Simulation summary

## SrGa2 (space group P6/mmm)
TPSS results
electronic density of states near the Fermi level (within about 0.4 eV): 0.427 states/eV per atom

## BeZnSnGeP4 (space group I-4), (100) surface, 13.5 Å film
revPBE results
remark: doubtful: it includes the strain energy of another functional's geometry
E_surf: 0.9 J m-2

## HfTiSi4 (space group P-1), neutral Si vacancy (next to 2 Hf, 2 Si and 4 Ti), 36-atom cell
PBEsol results
average outward movement of the atoms coordinating the defect site: -0.060 angstrom
largest host-atom relaxation distance: 0.436 angstrom

## GaInPSb (space group R3m), (11-20) surface, 8.5 Å film
PBEsol results
E_vac − E_CBM: 4.0 eV